Computed values

[rev-vdW-DF2] Al(CH3)Cl2(ads) → AlCl2(ads) + CH3(ads) on Mo(110) (remark: this method missed its lab check; no saddle, as the path falls straight to the products; a reactant or product has no intact minimum; further bonds break past the saddle): energy of the proposed path's top relative to the gas-phase reactant = -1.90 eV
[RPBE//rev-vdW-DF2] reaction Ru(PhEt)(chd)* → Ru(PhEt)* + chd* on Ru(0001) precovered with 5.0 H per nm², 1.59 nm² cell, PhEt: ethylbenzene, chd: 1,3-cyclohexadiene (remark: the search may have missed a lower arrangement of the layer; no saddle, and the path may rise further): energy of the proposed path's top relative to the gas-phase reactant = 4.11 eV
[optB88-vdW//rev-vdW-DF2] *BHF2 → *BF2 + *H over Rh(111) (remark: the same calculation in rev-vdW-DF2 missed its lab check; no saddle, as the path falls straight to the products; a reactant or product has no intact minimum): energy of the proposed path's top relative to the gas-phase reactant = -0.27 eV